compound & symmetry & theory & bulk modulus [GPa] \\
\hline
PdSr3Ba & I4mm, no. 107 & HSE03 & 14 \\